crystal; symmetry; case; method; remark; net spin moment [μB per atom]
Br5Cs2FRe (100); No. 107; 11.2 Å thin film; HSE06; not the ground state; 0.33
CoF12Sb2; No. 2; -; LDA; -; 0.20
Li2NiO2; -; (0001) thin film, film thickness ~10 Å; LDA; -; 0.40
CoFePt2; No. 8; -; HSE06; -; 1.54
Mn2GeI6; P-31m; sheet, 1 layer; r2SCAN; not the ground state; 1.11
BiMn2Pd12Sb; No. 139; -; PBEsol; -; 0.58
Fe2Co3Ga; P-3m1; (10-10) surface, 6.9 Å film; LDA; -; 1.58
GaPdU; No. 189; -; PBEsol; -; 0.70